Formula	Symmetry	Theory	Result
LiLaSbH	P-6m2	DFT (PBE)	density ρ 5.78 g cm⁻³; E_hull (compound itself excluded from the hull) -66 meV atom⁻¹; cohesive energy per atom 3.61 eV per atom
NaLaMg7As6	R3, no. 146	r2SCAN meta-GGA	average volume per atom 23.2 Å³ per atom
TaMnCo2Sb2	I-42d, no. 122	DFT (PBE)	density ρ 9.53 g cm⁻³; cohesive energy per atom 4.79 eV per atom; density of states at the Fermi level 0.41 per eV per atom
BaPt2Cd4	P42/mnm, no. 136	r2SCAN meta-GGA	density ρ 10.22 g cm⁻³; E_hull (compound itself excluded from the hull) -45 meV atom⁻¹; cohesive energy per atom 3.07 eV per atom; density of states at the Fermi level 0.33 per eV per atom